First-principles data

Task: estimate the WC result for a 2D sheet of In6Te3Se2S (remark: doubtful).
Answer: CBM depth below vacuum 4.1 eV

Q: What does r2SCAN give for the (110) orthorhombic InGaAlP3 surface (space group No. 20) (slab thickness = 5.3 Å)?
A: The CBM depth below vacuum is 3.4 eV.

Q: What does HSE06@PBE give for a (010)-oriented film of ZrO2 (around 8 angstroms thick, outermost zirconium swapped out for tungsten)?
A: The CBM depth below vacuum is 3.4 eV.

Task: estimate the r2SCAN result for a (001)-oriented film of CsI (around 12 angstroms thick, outermost cesium swapped out for silver).
Answer: CBM depth below vacuum 5.4 eV